First-principles data

Ba₂UNiO₆ in Fm3̄m, cubic by LDA+U -> max. atomic spin moment ms 1.693 μB
ordered Hf₁.₅Zr₁.₅CN₂ in P3m1, trigonal, O on the C site (next to 6 Zr), 1 out of 6 by PBEsol -> substitution energy -3.7 eV
HgZn₅Se₆ in R3, rhombohedral by r2SCAN -> calculated largest gap near EF 1.331 eV, calculated HOMO-LUMO gap 1.331 eV
In2CS in P-4m2 by HSE06 -> bulk modulus K 89 GPa
SnAu2F8 in P-1, sheet, 2 layers by r²SCAN+D3(BJ) -> ⟨dNN⟩ 1.938 angstrom, thickness d from the bottommost to the topmost atom 7.482 angstrom, average interlayer spacing 4.355 angstrom
Rb₃ErP₂O₈ in P3̄m1, trigonal by TPSSh -> calculated HOMO-LUMO gap 4.002 eV, max. atomic spin moment ms 2.854 μB
TaSn2SSe5 in Cm, neutral F interstitial, 27-atom cell, from the pure elements by SevenNet-0 (machine-learned potential) (remark: doubtful: it includes the strain energy of another functional's geometry) -> ΔEf -1.3 eV
Ti₄W in P2₁/m, monoclinic by HSE06 -> average DOS within approximately ±0.2 eV of the Fermi level 0.661 states/eV per atom